m-HfO2 (-111) slab in vacuum (P21/c, 8 cation layers), with 4 H2O taken up on each face per 44 Å² cell | r2SCAN+rVV10 (remark: not checked against measurements) | interlayer separation Δz between cation planes 1 and 2 (plane 1 at the surface, two-face average): 3.128 Å | interlayer separation Δz between cation planes 2 and 3 (plane 1 at the surface, two-face average): 3.137 Å | interlayer separation Δz between cation planes 3 and 4 (plane 1 at the surface, two-face average): 3.137 Å | interlayer separation Δz between cation planes 4 and 5 (plane 1 at the surface, two-face average): 3.136 Å
unsupported (011) nanosheet comprising 8 cationic layers of orthorhombic Pca21-ZrO2, polar axis c, 1×2 cell, with 3 × (OH⁻ added on the positive face and H⁺ added on the negative face) per 76 Å² cell | r2SCAN+rVV10 (remark: not checked against measurements; it may have no barrier to the lower form; only metastable) | d_1,2 (cation layers numbered from the P+ surface): 1.530 Å | d_2,3 (cation layers numbered from the P+ surface): 1.907 Å | d_3,4 (cation layers numbered from the P+ surface): 1.729 Å | d_4,5 (cation layers numbered from the P+ surface): 1.768 Å | d_5,6 (cation layers numbered from the P+ surface): 1.774 Å | d_6,7 (cation layers numbered from the P+ surface): 1.834 Å
a free-standing (010) film of 6 cation layers cut from antipolar orthorhombic (Pbca) Hf0.5Zr0.5O2, indexed on a 10.0 × 5.2 × 5.1 Å cell, Hf and Zr in alternate planes, with 5 H2O taken up on each face per 51 Å² cell | r2SCAN+rVV10 (remark: not checked against measurements; some molecules are loosely bound and turn easily; sensitive to the arrangement of H) | distance between cation planes 1 and 2, counting from the side with the higher vacuum potential: 2.635 Å | distance between cation planes 2 and 3, counting from the side with the higher vacuum potential: 2.620 Å | distance between cation planes 3 and 4, counting from the side with the higher vacuum potential: 2.620 Å | distance between cation planes 4 and 5, counting from the side with the higher vacuum potential: 2.619 Å | distance between cation planes 5 and 6, counting from the side with the higher vacuum potential: 2.634 Å